Calculated properties

At the B3LYP-D4/C-PCM level, the first transition state in the aqueous oxidation of the Si-Sb bond of SiH2(OH)-SbH2 (a cluster model of antimony-doped silicon) by H2O2 with F⁻ (3 further explicit waters, etchant at 1 mol/L, its parts already together, multistep oxidation; at this point: Si-O forms and H transfer) shows a r(Si–Sb_leaving) of 2.612 Å, an absolute value of the imaginary frequency of 73 cm⁻¹, a forming Si–O bond distance of 2.145 Å and an angle of the bond being formed to the leaving-group bond of 86 degrees.